Task: estimate the hybrid DFT (HSE06) result for the Ga<sub>Al</sub>-Cu<sub>i</sub> associate in alpha-Al<sub>2</sub>O<sub>3</sub> in R-3c, no. 167 (charge 0, spin 1/2, about C3 symmetry, nucleus: Al with 6 O at 1.85 to 2.00 Å, 2.79 Å from the atom with the most spin, mean of 3 alike) (remark: this charge is never the stable one).
Answer: ²⁷Al quadrupolar coupling constant -3.91 MHz, asymmetry parameter η 0.54, spin-up minus spin-down electron count in the atom's Voronoi cell -0.001 electrons and p-orbital spin population in the atom's PAW sphere -0.001 electrons

Task: estimate the r2SCAN ΔSCF on r2SCAN+rVV10 geometries result for a surface Hf atom (bonded to 3 F and 4 O, and to O of the adsorbate; 2.7 Å below the adsorbate-free surface's top heavy atom) beside adsorbed atomic O on fluorinated monoclinic HfO2(-111), with 18.3 F per nm² (coverage 0.76 per nm²) (remark: its lab check passed, but had no case like this; the surface is metastable, as it has a lower form; its calibration, in a metal, may not carry over; a bond of the surface opens; less sure for a transition metal in a compound).
Answer: Hf 4f7/2 binding energy (referenced to the vacuum level of the adsorbate-free surface, calibrated to one measured line) 24.62 eV

Task: estimate the DFT (r2SCAN) result for carbon substituting for oxygen together with added hydrogen near the amorphous HfO<sub>2</sub>/amorphous InGaZn<sub>4</sub>O<sub>7</sub> interface (0.2 angstroms inside the HfO<sub>2</sub> (amorphous) from interface 1) (remark: one site in one model; includes a wider rearrangement of the stack; an unsure charge correction; its depth differs with its charge; the passivant doesn't stay bonded at the defect; not checked against measurements).
Answer: E<sub>b</sub>(H) referenced to H interstitial 5.8 Å inside a-InGaZn<sub>4</sub>O<sub>7</sub>, bound > 0, E<sub>F</sub> = E<sub>V</sub> of a-InGaZn<sub>4</sub>O<sub>7</sub> -0.11 eV, E<sub>b</sub> (positive if bound) vs. interstitial H 5.8 Å into amorphous InGaZn<sub>4</sub>O<sub>7</sub>, E<sub>F</sub> at mid-gap of amorphous InGaZn<sub>4</sub>O<sub>7</sub> -0.11 eV and E<sub>b</sub>(H) referenced to H interstitial 5.8 Å inside a-InGaZn<sub>4</sub>O<sub>7</sub>, bound > 0, E<sub>F</sub> = E<sub>C</sub> of a-InGaZn<sub>4</sub>O<sub>7</sub> 0.09 eV

Task: estimate the optB86b-vdW on r2SCAN geometries result for Pt in solid solution in hexagonal Re in P6<sub>3</sub>/mmc, no. 194 (remark: the same calculation in r2SCAN missed its lab check on differences between solutes).
Answer: activation energy for vacancy-mediated diffusion at equilibrium, referenced to the most stable site 5.37 eV